Computed values

According to PBEsol, the band of the symmetric Ru-C stretch of CH bonded to two C and Ru (mixed with the skeletal bend at Ru bonded to seven C and O; one mode per cell) at the reacting site before the step O-Ru(C5H5)(CO)2* + H2O → O-Ru(OH)(CO)2* + CpH (earlier: RuCpEt(CO)2 binds at O-H and loses Et as C2H6) on OH-terminated α-cristobalite SiO₂(101) with 4.9 single Si-OH groups per nm² (1.6 nm² cell) has a mean length of the stretching bonds of 2.272 Å.